Calculated properties

Crystal & Case & Method & Remark & Result \\
\hline
In-site-doped InAs (F-43m) with 6.6×10²⁰ Si atoms per cm³ (3.7% of that sublattice) & neutral dopants in a periodic supercell, undoped r2SCAN+rVV10 lattice parameters & r²SCAN & not checked against measurements; rough, as the carriers share unlike valleys & mean Δa/a$_0$ (free cell) -0.162 %; lattice strain Δa/a$_0$ normalised by the number of dopant atoms per unit volume -2.47 Å³; calculated lattice-strain contribution to the doping-induced band gap change 0.027 eV \\
4H polytype of SiC (P6₃mc) with bismuth substituted for 6.25% of its carbon atoms (3.0×10²¹ dopants per cm³) & periodic array of neutral dopants, site beside 4 Si (hexagonal), at the undoped r2SCAN lattice, site symmetry 3m & r²SCAN & not checked against measurements; another form is close in energy, and other methods may prefer it & mean Δa/a$_0$ (free cell) 2.564 %; (c − c₀)/c₀ expected on cell optimisation 3.150 %; strain ⊥ c expected on cell optimisation 2.270 %; lattice strain Δa/a$_0$ normalised by the number of dopant atoms per unit volume 8.48 Å³; calculated lattice-strain contribution to the doping-induced band gap change -0.040 eV \\
GaAs (F-43m) with Ge on 1.56% of the As sites (3.4×10²⁰ cm⁻³) & periodic array of neutral dopants, at the undoped r2SCAN lattice & r²SCAN & - & mean Δa/a$_0$ (free cell) 0.010 %; lattice strain Δa/a$_0$ normalised by the number of dopant atoms per unit volume 0.30 Å³ \\
2H-WS2 (P63/mmc) with V on 12.5% of the W sites (2.3×10²¹ cm⁻³) & bulk layered crystal, periodic array of neutral dopants, at the undoped r2SCAN+rVV10 lattice & r2SCAN+rVV10 & not checked against measurements & mean Δa/a$_0$ (free cell) -0.366 %; (c − c₀)/c₀ expected on cell optimisation -1.456 %; strain ⊥ c expected on cell optimisation 0.179 %; lattice strain Δa/a$_0$ normalised by the number of dopant atoms per unit volume -1.59 Å³; calculated lattice-strain contribution to the doping-induced band gap change -0.078 eV \\
Ge-site-doped SiGe (F-43m) with 3.7×10²⁰ Al atoms per cm³ (1.56% of that sublattice) & ordered alloy, periodic dopants in charge state q = 0, undoped lattice parameters from r2SCAN & r²SCAN & not checked against measurements & mean Δa/a$_0$ (free cell) 0.044 %; lattice strain Δa/a$_0$ normalised by the number of dopant atoms per unit volume 1.19 Å³; calculated lattice-strain contribution to the doping-induced band gap change 0.002 eV \\
diamond (Fd-3m structure) in which nitrogen substitutes for 1.56% of the carbon atoms (2.8×10²¹ impurities per cubic centimeter) & neutral dopants in a periodic supercell, lattice constants fixed at the undoped r2SCAN values, 3m site symmetry & r²SCAN & - & mean Δa/a$_0$ (free cell) 0.149 %; lattice strain Δa/a$_0$ normalised by the number of dopant atoms per unit volume 0.54 Å³ \\
3C-SiC crystal (F-43m) with 1.5×10²¹ tin atoms per cubic centimeter incorporated on 3.12% of its silicon sites & periodically doped with neutral impurities, r2SCAN cell parameters from before doping & r²SCAN & not checked against measurements & mean Δa/a$_0$ (free cell) 0.497 %; lattice strain Δa/a$_0$ normalised by the number of dopant atoms per unit volume 3.29 Å³; calculated lattice-strain contribution to the doping-induced band gap change 0.010 eV \\
Si$_3$Ge (space group P-4m2) in which Bi replaces 2.08% of the Si atoms (7.5×10²⁰ cm⁻³) & ordered alloy, periodic array of neutral dopants, site beside 2 Si and 2 Ge, at the undoped r2SCAN lattice, site symmetry mm2 & r²SCAN & not checked against measurements; another form is close in energy, and other methods may prefer it; rough, as the carriers share unlike valleys & mean Δa/a$_0$ (free cell) 0.361 %; (c − c₀)/c₀ expected on cell optimisation 0.443 %; strain ⊥ c expected on cell optimisation 0.320 %; lattice strain Δa/a$_0$ normalised by the number of dopant atoms per unit volume 4.79 Å³; calculated lattice-strain contribution to the doping-induced band gap change 0.018 eV \\